Computed values

[LAK] CdSnTeO₆ (P312, no. 149): formation energy from the elements = -1.59 eV atom⁻¹
[DFT-PBEsol] NaScCu2Cl6 (R-3): formation energy from the elements = -1.40 eV atom⁻¹
[DFT-PBEsol] Mn₂FeGe (F4̄3m, no. 216) (remark: doubtful): formation energy from the elements = -0.19 eV atom⁻¹
[DFT-PBEsol] Au5Ni (P4/mmm): formation energy from the elements = 0.02 eV atom⁻¹
[r2SCAN+D3(BJ)-ATM+SOC] Rb2BaThTe4 (P2/m): formation energy from the elements = -1.62 eV atom⁻¹
[DFT (LDA)] SrLaAg₂Sb₂ (P3̄m1, no. 164): formation energy from the elements = -0.78 eV atom⁻¹
[DFT-r2SCAN] Na₃Ag₂AuF₆ (C2/m, no. 12): formation energy from the elements = -2.00 eV atom⁻¹
[r2SCAN+SOC] Ba₂Sr₂Ca₄Si₃Ge (I4mm, no. 107): formation energy from the elements = -0.56 eV atom⁻¹
[RPA@r2SCAN] SrIrRhB2 (I-4m2): formation energy from the elements = -0.53 eV atom⁻¹
[DFT-r2SCAN] Ta₂RhRu (P4/mmm, no. 123): formation energy from the elements = -0.38 eV atom⁻¹
[DFT-PBEsol] Ba₅Bi₂OTe (P4/mmm, no. 123): formation energy from the elements = -1.54 eV atom⁻¹
[DFT-r2SCAN] Pb2HgSTe2 (Imm2): formation energy from the elements = -0.33 eV atom⁻¹